Computed values

27R-SiC [R3m], +2% uniaxial strain along [0001], other dimensions held | Tersoff (force field) | E(ε) − E(0) 6.833 meV per atom | stress along the uniaxial loading direction (positive for tension) 10.42 GPa
tetragonal CdZn₅Te₆ [P4̄m2] | PBEsol | lowest zone-centre optic mode frequency (negative when imaginary) 31.79 cm⁻¹ | average lattice thermal conductivity at 300 K 7.820 W/m-K | κ_L (⊥ c, 300 K) 8.802 W/m-K | c-axis lattice thermal conductivity at 300 K 5.856 W/m-K | isotropic average of the lattice thermal conductivity tensor at 300 K in the absence of isotopic disorder 8.014 W/m-K
tetragonal LiYTe₂ [P4/mmm] | HSE06 | mass density 5.127 g/cm3 | mean distance to the closest neighbouring atom 2.984 Å | lattice constant a 4.365 Å | lattice parameter c 5.968 Å | average nearest-neighbor distance at the 6-coordinate Te site 3.052 Å
hexagonal WRu₂ [P6₃/mmc] | rSCAN | near-Fermi-level density of states (DOS, window half-width ≈ 0.2 eV) 0.896 states/eV per atom